First-principles data

NbCo₄Ga [F4̄3m] by DFT-r2SCAN -> ε″ (interband, 3 eV) 23, ε″ (interband, 5 eV) 10
Mg₂Zn₃SeS₄ [I4̄m2] by r2SCAN shifted to the HSE06 gap -> long-wavelength refractive index 2.18, clamped-ion dielectric permittivity ε(∞) 4.74, n at 589 nm 2.26, Δn (long-wavelength limit) 0.014, birefringence at 589 nm 0.016, V-number 20
La₂ScZrSb₄ [P2/m] by r2SCAN+rVV10 -> real dielectric function ε_1(633 nm) 7.8, ε_2 at 633 nm 15
CuBF4 [P21/c] by DFT-r2SCAN -> absolute value of eQV_zz/h at the boron nucleus 0.494 MHz, highest ν_NQR(B) 0.272 MHz
Sr₂Zn₄In₃Sn [P4̄m2], 119Sn Mössbauer resonance by DFT-r2SCAN -> Sn isomer shift δ (vs. CaSnO₃ or SnO₂) 2.13 mm/s, Sn Mössbauer ΔE_Q 1.04 mm/s, principal component of the electric field gradient at the tin site -12.6 ×10²¹ V/m², quadrupole asymmetry parameter for tin 0.00
BaAg6In12 [R-3m] by DFT-r2SCAN -> ε″ (interband, 0.5 eV) 164, ε″ (interband, 0.75 eV) 116, ε″ (interband, 1 eV) 71, ε″ (interband, 1.25 eV) 45, ε″ (interband, 1.5 eV) 32, ε″ (interband, 2 eV) 15
CaZnGe [Pnma] by DFT-r2SCAN -> volume-normalized absorption cross section of a small nanosphere in water (400–700 nm) 8.9 μm²/μm³, volume-normalized absorption cross section of a small nanosphere in water (700–1350 nm) 1.9 μm²/μm³
SrCaW₂O₈ [I4̄m2] by DFT-r2SCAN -> effective mass of electrons 1.20 mₑ